formula	case	method	remark	work function of the uncoated surface [eV]
unmodified iridium (111)	ordered monolayer of the phosphonic acid C11H23O3P (R-PO(OH)2 → RPO3H* + ½ H2, R = undec-10-enyl), molecular coverage 4.49 nm⁻², 2 per periodic cell	r2SCAN+rVV10 on rev-vdW-DF2 geometries	not checked against measurements	5.64
unmodified aluminum (111)	ordered monolayer of the carboxylic acid C19H38O2 (R-COOH → RCOO* + ½ H2, R = octadecyl), molecular coverage 4.84 nm⁻², 1 per periodic cell	BEEF-vdW on rev-vdW-DF2 geometries	not checked against measurements	4.32
bare Ta(110)	ordered monolayer of the carboxylic acid C12H24O2 (R-COOH → RCOO* + ½ H2, R = undecyl), 4.35 molecules per nm², 1 per cell	rev-vdW-DF2	not checked against measurements	4.98